Computed values

formula & symmetry & case & theory & remark & result \\
\hline
TiCoPtAl & R3m & neutral Pt-on-Co antisite, 32-atom cell & HSE06 hybrid DFT & doubtful & total spin magnetic moment of the cell 0.499 μ_B; largest local magnetic moment (spin contribution) 1.825 μ_B \\
Pt$_2$SnTiS$_8$ & P3m1 & neutral platinum-site vacancy (site 2 of 2), 36-atom supercell & r2SCAN+rVV10 & - & total spin magnetic moment of the cell 2 μ_B; largest local magnetic moment (spin contribution) 0.440 μ_B \\
Zn$_5$CdTe$_6$ & R3 & gallium replacing zinc (site 3 of 3), 1/20 substitution & DD-r2SCANH & doubtful & total spin magnetic moment of the cell 1 μ_B \\
Hf$_2$BiNaO$_6$ & C2/m & neutral sodium-on-hafnium antisite, 30-atom supercell & DFT-LDA & doubtful & total spin magnetic moment of the cell 0.315 μ_B; largest local magnetic moment (spin contribution) 0.051 μ_B \\